Calculated properties

r2SCAN+U gives the (11-20) surface plane of rhombohedral MgFeScO4 (space group R3m) a γ_surf of 1.4 J m-2. r2SCAN+rVV10 predicts that the (102) surface of Pb3Bi2Te6 (space group Fddd) has a γ_surf of 0.4 J m-2. r2SCAN+rVV10 gives the (01-12) surface plane of rhombohedral LiVO3 (space group R3c) a γ_surf of 1.0 J m-2. r2SCAN+rVV10 predicts that the (103) surface plane of orthorhombic PbSn2S5 (space group Pnma) has a γ_surf of 0.4 J m-2. r2SCAN predicts that the (001) surface plane of tetragonal Mo2B (space group I4/m) has a γ_surf of 3.0 J m-2. r2SCAN gives the (0001) surface plane of trigonal ScAsS (space group P3m1) a γ_surf of 0.0 J m-2. r2SCAN gives the (111) surface plane of cubic ErZrRuIr (space group F-43m) a γ_surf of 2.1 J m-2. r2SCAN predicts that the (10-11) surface plane of hexagonal Ti2GeN (space group P6_3/mmc) has a γ_surf of 1.7 J m-2. r2SCAN+rVV10 predicts that the (0001) surface plane of trigonal ZnPdO3 (space group P-31c) has a γ_surf of 0.6 J m-2. r2SCAN gives the (310) surface plane of tetragonal CaMoO4 (space group I4_1/amd) a γ_surf of 0.5 J m-2. r2SCAN predicts that the (001) surface of Nb7Bi (space group P4/nmm) has a γ_surf of 0.1 J m-2. r2SCAN gives the (118) surface plane of tetragonal ThSnNSeI (space group P4/nmm) a γ_surf of 0.4 J m-2.